With PBEsol, we obtain for the (110) facet of Ni3Sn2Sb (space group Cmcm) (17.7 Å thick layer) a surface energy γ of 1.39 J/m2.